Calculated properties

## Ru2MgO6 (P4_2/mnm)
HSE06 results
theoretical Eg: 1.34 eV

## AlCdHgCuTe4 (I-4)
r2SCAN+rVV10 results
net spin moment: 0.00 μB/atom

## TiGe7O16 (Cmmm)
HSE06 results
formation enthalpy: -1.87 eV/atom

## NaLiCa4Sb2O2 (P4/mmm)
HSE06 results
minimum vertical separation between the two lowest conduction bands near the CBM (HSE06, up to 5 eV): 1.25 eV
averaged effective mass of the heavier carrier type with the HSE06 hybrid functional: 0.21 m₀

## Fe2AlSi3 (P21/c)
r2SCAN results
theoretical minimum direct band gap: 0.27 eV

## SnBe8Te10 (P222_1)
r2SCAN+rVV10, harmonic results
minimum optical phonon frequency at q = 0 (r2SCAN, imaginary given as negative): 13 cm-1
largest vibrational wavenumber at the Brillouin-zone centre (r2SCAN, LO shift omitted): 533 cm-1
minimum r2SCAN phonon frequency at cell-doubling zone-boundary points (negative if imaginary): 9 cm-1
largest imaginary phonon frequency (r2SCAN, given as negative, 0 if none): 0 cm-1
max. phonon freq. (r2SCAN): 533 cm-1
mean phonon wavenumber at the r²SCAN level: 250 cm-1

## Co7Si6O12Cl14 (P3)
r2SCAN+U+rVV10 results
crystallographic density Dx: 3.01 g/cm³
formation energy ΔEcp relative to the most competing phases: 27 meV atom⁻¹

## BaO (P63/mmc)
r2SCAN, of the electrons alone, at long wavelengths results
linear birefringence: 0.016
real part of the refractive index: 1.855
measured: BaO (Fm-3m): refractive index = 1.98 (at 589.3 nm, 293 K)

## Be15ZnO16 (P-4m2)
r2SCAN results
formation enthalpy: -2.87 eV/atom

## Sn5Co7Fe14Ta19Zr2Sr8Sb16S8 (Imm2)
r2SCAN results
average volume per atom: 19.3 Å3/atom

## Ge2ON2 (P-62m)
r2SCAN results
bulk modulus B0: 103 GPa

## W4ZrY7N16 (Pm)
r2SCAN results
net spin moment: 0.00 μB/atom